First-principles data

At the DFT-r2SCAN level, Sr4PdAu3 [Pmm2] shows a mean density of states in a window of roughly ±0.4 eV centred on E$_F$ of 0.496 states/eV per atom.

According to AM05, YNbN$_2$ [P6$_3$/mmc] has a mean density of states in a window of roughly ±0.4 eV centred on E$_F$ of 0.031 states/eV per atom.

At the DFT-HSE06 level, the neutral Zr$_{Ag}$ defect in ZrAu$_6$Ag [C2/m] (32-atom host supercell) shows a mean density of states in a window of roughly ±0.4 eV centred on E$_F$ of 0.341 states/eV per atom.

At the DFT-PBEsol level, the Ca$_{Sr}$ defect (16-fold site) in Sr$_2$Pd$_5$P$_2$ [P4/mmm] (1 in every 8 substituted) shows a mean density of states in a window of roughly ±0.4 eV centred on E$_F$ of 0.359 states/eV per atom.

At the DFT-r2SCAN level, Au substituting for Pt in La2PtCu3 [Fmmm] (1 in 6) shows a mean density of states in a window of roughly ±0.4 eV centred on E$_F$ of 0.612 states/eV per atom.

At the DFT-PBEsol level, the N$_{O}$ defect (site 1 of 9) in titanium monoxide [Pm] (1 in every 18 substituted) shows a mean density of states in a window of roughly ±0.4 eV centred on E$_F$ of 0.193 states/eV per atom.

According to rev-vdW-DF2, the Lu$_{Sc}$ defect in Sc$_2$Si$_3$ [Fdd2] (1 in every 12 substituted) has a mean density of states in a window of roughly ±0.4 eV centred on E$_F$ of 0.391 states/eV per atom.

According to LAK, the neutral V$_{Ge}$ defect (site 1 of 6) in Ge$_6$SiC [R3m] (32-atom host supercell) has a mean density of states in a window of roughly ±0.4 eV centred on E$_F$ of 0.180 states/eV per atom.